{"formula": "Nb2Ga5Ge", "sg": "P-4m2, no. 115", "xc": "r²SCAN", "volume per atom [Å3/atom]": 15.8}